Calculated properties

We ran HSE06 + Boltzmann transport with a constant mean free path on Pd3TlH in Pm-3m (r2SCAN structure) (remark: the same calculation in r2SCAN missed its lab check; the mean Hall coefficient's sign depends on the scattering that is assumed) and found that its ordinary weak-field Hall coefficient at 295 K (negative if electron-like) is -0.366 ×10⁻¹⁰ m³/C.

When LiGe in I4_1/a (r²SCAN geometry) is calculated with r2SCAN + Boltzmann transport with a constant mean free path (remark: this method missed its lab check; its Fermi surface is small, so slight doping could change this greatly; a component's sign depends on the scattering that is assumed; the bands' parts of the mean Hall coefficient nearly cancel, so unequal scattering could change even its sign), the ordinary weak-field Hall coefficient at 295 K (negative if electron-like) (field along a) is -48.2 ×10⁻¹⁰ m³/C, the ordinary weak-field Hall coefficient at 295 K (negative if electron-like) (field along c) is -49.8 ×10⁻¹⁰ m³/C and the ordinary weak-field Hall coefficient at 295 K (negative if electron-like) (averaged over directions) is -48.7 ×10⁻¹⁰ m³/C.

When the elementary step CH3C(CH)NH* + * → CH3C(CH)N* + H* on CoSi2(111) with Si termination is calculated with harmonic transition-state theory on optB88-vdW//rev-vdW-DF2 (remark: the same calculation in rev-vdW-DF2 missed its lab check on barriers), the log10 of the forward rate constant in s⁻¹ (200 °C) is 1.7, the log10 of the forward rate constant in s⁻¹ (300 °C) is 3.6, the log10 of the forward rate constant in s⁻¹ (400 °C) is 5.0 and the log10 of the backward rate constant in s⁻¹ (300 °C, per site at unit coverages) is 5.3.

We ran r2SCAN+rVV10 on the reaction Al-N + HF → Al-F + H-N of one molecule with one Al-N bond in amorphous AlN (at one 1.86 Å bond picked as typical, with the attacked Al bonded to 4 N, and the leaving N to 4 Al at angles of 84°, 112° and 136° to the bond, in the product) (remark: a learned potential made the glass; other bonds change too; the molecule falls apart with no barrier; the attacked bond doesn't fully break) and found that its distance from the attacked Al to the leaving N is 1.88 Å, its distance from the attacked Al to the molecule's F is 1.83 Å, its distance from the molecule's F to the transferred H is 1.94 Å and its distance from the leaving N to the transferred H is 1.03 Å.

We ran ωB97X-D3(BJ) on gaseous CHFCl (name: chlorofluoromethyl radical) and found that its zero-point energy is 0.478 eV.

When carbon substituting for oxygen paired with boron substituting for silicon in alpha-quartz SiO2 (q = 0, point group C1) is calculated with PBEsol at r2SCAN's lattice, the mean distance from B to 2 O neighbours (for the defect's B) is 1.363 Å and the bond length C-O (at the defect) is 1.386 Å.

When polar orthorhombic (Pca21) HfO2 with Dy on 18.8% of the cation sites and compensating vacancies on 4.69% of the O sites (stress-free, one quasi-random Hf26Dy6O61 cell) is calculated with r2SCAN+rVV10 (remark: the polar phase is strongly distorted), the volume per cation site is 34.06 Å³ and the mean polar displacement of the anions from their fluorite sites is 0.170 Å.

We ran optB88-vdW//rev-vdW-DF2 on Ru–F bond scission in RuF* to give Ru* and F* on O-modified Ru(0001) (11.8 O adatoms per nm²) (A = 1.02 nm²) (remark: this method puts whole depositions too far uphill; the products may have a lower form, or attract) and found that its reaction energy (each species adsorbed separately) is 1.08 eV.

When Na on Hf's site in monoclinic HfO2 in P21/c (net spin 0 μB at charge -1 and 1 μB at charge -2) is calculated with DD-r2SCAN + one-dimensional multiphonon theory with HSE06 coupling (remark: one charge is never the lowest (negative U); the carrier changes its orbital on the way; one vibration describes it poorly; the host also self-traps holes; from an extrapolated curve; other routes probably dominate; such values missed their lab check badly, and real capture can be far faster), the direct multiphonon capture cross-section at 300 K (hole capture at charge -2) is 4.3e-23 cm².

We ran HSE06 on r2SCAN geometries on a Zn atom (bonded to 5 O; to 4 O without the defect; 2.45 Å from the defect) at interstitial H (charge -1; as a hydroxyl; nearest metals Zn at 2.3 Å, Zn at 2.4 Å, Ga at 2.6 Å, Ga at 2.6 Å and Ga at 2.9 Å) in amorphous Ga-Zn-O with Ga:Zn = 1:2 (remark: such values missed their lab check; a learned potential made the glass; metals trap two of the electrons, and in HSE06 such forms are almost never as stable as charge +1) and found that its quadrupole coupling C_Q of ⁶⁷Zn is 14.6 MHz.

When gaseous La(OMe)3 (name: trimethoxolanthanum) is calculated with ωB97M-V//ωB97X-D3(BJ), the O 2p share of the orbital emptied by vertical ionization is 76 %, the H 1s share of the orbital emptied by vertical ionization is 14 %, the C 2p share of the orbital emptied by vertical ionization is 5 % and the root-mean-square radius of the orbital emptied by vertical ionization is 1.5 Å.

When an unsupported 8-cation-layer Hf0.5Zr0.5O2 (011) slab cleaved from the monoclinic P21/c phase (38 Å² in-plane cell with alternate Hf and Zr layers, 3 O replaced by 3 × 2 F at each of the two surfaces) is calculated with r2SCAN+rVV10 (remark: not checked against measurements), the surface stress along the cell's 5.11 Å edge (positive if tensile) is 0.66 N/m, the surface stress perpendicular to the cell's 5.11 Å edge (positive if tensile) is 0.13 N/m and the magnitude of the shear surface stress along the cell's 5.11 Å edge is 1.43 N/m.

We ran optB88-vdW//rev-vdW-DF2 on the reaction CCHCHCCCH2CH2CO* → CH2CH2CCCHCHC* + CO* on Ir(211) (remark: the same calculation in rev-vdW-DF2 missed its lab check) and found that its activation barrier from the adsorbed reactant is 0.77 eV.

When the reaction Si-C + HF → Si-F + H-C of one molecule with one Si-C bond in amorphous Si28B24N54C8H10 cell representing SiBCN with 8 at.% H (at one 1.82 Å bond picked for a low transition state, with the attacked Si bonded to 3 N and 1 C, and the leaving C to 1 B and 2 Si at angles of 106° and 133° to the bond, in the product) is calculated with r2SCAN+rVV10 (remark: the glass is a bond-switching model; other bonds change too; the attacked bond doesn't fully break), the Bader charge of the attacked Si is 3.10 e, the Bader charge of the leaving C is -2.06 e, the Bader charge of the molecule's F is -0.88 e and the Bader charge of the transferred H is 0.08 e.

We ran r²SCAN on an O atom (bonded to 1 In, 1 Ga and 1 Zn; to 2 In and 1 Ga without the defect; 2.13 Å from the defect) at an O vacancy (charge +2; the missing O was bonded to 2 Ga and 1 Zn; nearest metals Zn at 2.0 Å, Ga at 2.2 Å, Ga at 2.3 Å, Ga at 2.5 Å and Ga at 3.3 Å) in amorphous In-Ga-Zn oxide (In:Ga:Zn = 2:1:1) (remark: not checked against measurements; a learned potential made the glass; without the cell's charged background, about 0.2 eV higher per unit of positive charge; with the core hole its sign may differ) and found that its initial-state O 1s binding-energy shift (relative to its element's mean in the defect-free film) is 0.17 eV and its initial-state O 1s binding-energy shift (relative to the same atom without the defect) is 0.80 eV.

When a zinc interstitial in Pb2ZrTiO6 in R3m is calculated with r2SCAN with HSE06 band edges + a polaron self-interaction correction (remark: a lower state may be missing; a charge may not be stable; the host's gap is unsure), the transition level above valence band (+2/+1) is 3.33 eV, the transition level below conduction band (+2/+1) is 0.55 eV, the transition level above valence band (+1/0) is 3.43 eV and the transition level below conduction band (+1/0) is 0.45 eV.